With DFT (r2SCAN), we obtain for triclinic InPS2Se2 (P1) an average electron effective mass of 1.03 m_0.